{"formula": "V3GaB8 (vanadium gallium boride)", "sg": "#191", "xc": "r²SCAN", "ΔEf [eV/atom]": -0.46}
{"formula": "Ag2PdO3", "sg": "R32", "xc": "r²SCAN", "ΔEf [eV/atom]": -0.32}
{"formula": "ScTiTe", "sg": "Pnma", "xc": "r²SCAN+rVV10", "ΔEf [eV/atom]": -0.82}
{"formula": "Ni2Pd3", "sg": "P4/m", "xc": "r²SCAN", "ΔEf [eV/atom]": 0.03}
{"formula": "Li-Ni-Os-Ir compound Li2NiOsIr4", "sg": "#25", "xc": "r²SCAN", "ΔEf [eV/atom]": -0.09}
{"formula": "RbNi2P2", "sg": "I4/mmm", "xc": "r²SCAN", "ΔEf [eV/atom]": -0.56}
{"formula": "Co4AlB4 (cobalt aluminum boride)", "sg": "#71", "xc": "r²SCAN", "ΔEf [eV/atom]": -0.25}
{"formula": "Mg3Al2B10 (magnesium aluminum boride)", "sg": "#191", "xc": "r²SCAN", "ΔEf [eV/atom]": -0.18}
{"formula": "HfGeTe4", "sg": "#11", "case": "nonmagnetic calculation", "xc": "rev-vdW-DF2", "ΔEf [eV/atom]": -0.43}
{"formula": "MgAlB4 (magnesium aluminum boride)", "sg": "#191", "xc": "r²SCAN", "ΔEf [eV/atom]": -0.19}
{"formula": "TlAgI2 (thallium silver iodide)", "sg": "#140", "xc": "r²SCAN+rVV10", "ΔEf [eV/atom]": -0.51}
{"formula": "Ga3Ni8ZrMg3Ge", "sg": "#221", "xc": "r²SCAN", "ΔEf [eV/atom]": -0.34}